When TiNi2Li2O5 (P-1) is calculated with r2SCAN+U, the volume is 9.0 Å³/atom.
When CuScSi (P-62m) is calculated with phonons alone in r2SCAN, at 300 K, the mean free path of electrons at 300 K in r2SCAN is 15.8 nm.
We ran DFT-HSE06 on B8S15 (Cm) and found that its computed band gap is 3.35 eV.
We ran DFT-HSE06 on NdNaO2 (I4_1/amd) (remark: 4f levels left out) and found that its computed band gap is 5.01 eV.
When Sr2TaSbO6 (C2/m) is calculated with DFT-r2SCAN, the density is 6.64 g/cm³, the energy above competing phases is 157 meV/atom and the cohesive energy is 5.83 eV/atom.
We ran DFT-r2SCAN on Al6Zn2YP8 (P3m1) and found that its formation energy is -0.73 eV/atom.
We ran DFT-HSE06 on KBaTeBr (R3m) and found that its computed least direct gap is 2.50 eV.
When MgYCsTe3 (Cmcm) (element: Cs) is calculated with PBEsol, harmonic, the lowest optical phonon at Γ (negative if imaginary) by PBEsol is 27 cm⁻¹, the highest phonon at Γ without the LO shift by PBEsol is 282 cm⁻¹, the lowest phonon among the waves that double the cell (negative if imaginary) by PBEsol is 15 cm⁻¹, the most imaginary phonon (negative, or 0 if there is none) by PBEsol is 0 cm⁻¹, the top of the phonon spectrum by PBEsol is 288 cm⁻¹ and the mean phonon frequency by PBEsol is 112 cm⁻¹.
When ZnSrSi (P6_3/mmc) is calculated with DFT-r2SCAN, the volume is 23.8 Å³/atom.
We ran r2SCAN+rVV10 on Sb2AsS2 (C2/m) and found that its computed band gap is 0.35 eV.
We ran DFT-r2SCAN on RbTiF5 (P4/m) and found that its electronic permittivity is 2.15, its lowest optical vibration at Γ is 38 cm⁻¹, its highest vibration at Γ, with the longitudinal shift is 735 cm⁻¹, its lowest polar vibration is 82 cm⁻¹ and its static birefringence is 1.57.
We ran DFT-r2SCAN on SbTeBr (Pnma) and found that its electronic permittivity is 9.44.
When In2SrP2 (R-3m) is calculated with DFT-HSE06, the computed least direct gap is 0.83 eV.
We ran DFT-r2SCAN on SnCuSm3S7 (P6_3) and found that its density is 5.34 g/cm³ and its energy above competing phases is -15 meV/atom. Measurements on SnCuSm3S7 (P63) find a density of 5.49 g/cm³ (hexagonal, calculated from X-ray cell).
When CaHTeI (Pmn2_1) is calculated with r2SCAN+rVV10, the magnetic moment is 0.00 μB/atom.
When Zn4MgAs3Br (P6_3mc) is calculated with DFT-r2SCAN, the density is 4.93 g/cm³, the energy above competing phases is 137 meV/atom and the cohesive energy is 2.34 eV/atom.